According to GGA-PBEsol, trigonal NbWVO9 in #156 (remark: doubtful) has a ΔE_f of -2.01 eV/atom.

At the PET-OMAD-S (machine-learned potential) level, trigonal In2Al4P5Bi in #156 shows a ΔE_f of -0.29 eV/atom.

At the HSE level, cubic Mg2AuAs in #225 shows a ΔE_f of -0.47 eV/atom.

At the LDA level, monoclinic BiInSb2Se6 in #8 shows a ΔE_f of -0.32 eV/atom.

At the PET-OMat-S (machine-learned potential) level, Nb2Co5Rh in I4/mmm shows a ΔE_f of -0.19 eV/atom.

At the BEEF-vdW level, orthorhombic Ta2O5 in #65 (started as Cmmm) shows a ΔE_f of -2.87 eV/atom. Experimentally, Ta2O5 (β, orthorhombic) has a formation enthalpy of -2047.3 kJ/mol.

At the vdW-DF3-opt1 level, monoclinic ordered ReS1.5Se0.5 in #6 shows a ΔE_f of -0.46 eV/atom.

According to PET-OMat-S (machine-learned potential), SnPb3S3Se in Pmmm has a ΔE_f of -0.51 eV/atom.

According to HSE, tetragonal BaNbNO2 in #99 has a ΔE_f of -2.34 eV/atom.

At the AM05 level, tetragonal Ba3AlO5 in #140 (remark: doubtful: it includes the strain energy of another functional's geometry) shows a ΔE_f of -2.53 eV/atom.

According to MS1, Cd2Ge2P3Sb in C2 (remark: doubtful: it includes the strain energy of another functional's geometry) has a ΔE_f of -0.04 eV/atom.

According to GGA-PBEsol, orthorhombic Sc4As3Te in #65 has a ΔE_f of -1.39 eV/atom.